Calculated properties

| formula | space group | system | method | remark | result |
|---|---|---|---|---|---|
| ordered CdS$_{0.75}$Te$_{0.25}$ | P$\bar{4}$m2, #115 | - | LDA | doubtful: it includes the strain energy of another functional's geometry | formation energy -0.56 eV per atom |
| HgZnSn$_2$Bi$_4$ | I$\bar{4}$, #82 | - | LDA | - | density of states within about 0.2 eV of the Fermi level 0.106 states/eV per atom |
| ScInS$_2$ | R3m, #160 | - | r2SCAN | - | formation energy -1.52 eV per atom |
| SrCuTeF | P4/nmm, #129 | +2.4% uniaxial strain along [100] | LDA | - | calculated band gap 1.17 eV |
| CsHgInBr$_6$ | P312, #149 | on the lattice of CsHgInCl6 | PBEsol | - | calculated smallest direct gap 2.515 eV |
| NiAs-type IrSn | - | at 3 GPa | GAM | without LO-TO splitting | highest zone-center phonon 166 cm⁻¹ |
| YZrB$_4$ | Immm, #71 | - | HSE06 | - | density of states within about 0.2 eV of the Fermi level 0.167 states/eV per atom |
| Ta$_2$PdSi$_2$ | Immm, #71 | - | HSE03 | without LO-TO splitting | highest zone-center phonon 503 cm⁻¹ |